Calculated properties

compound & space group & system & functional & remark & result \\
\hline
Bi1 Sc1 Te3 & R3m & nanosheet, 2 layers & DFT-LDA & doubtful & electron affinity 5.24 eV \\
Pd2 Pt1 Sn3 Y3 & P$\bar{6}$2m & (10$\bar{1}$0) face, 19.3 Å film & HSE06 hybrid DFT & - & work function 3.13 eV \\